Compound	Symmetry	Method	net magnetic moment μ [μB/atom]
Mg<sub>2</sub>Zr<sub>3</sub>Sb<sub>3</sub>N	P6<sub>3</sub>/mcm, #193	r2SCAN meta-GGA	0.00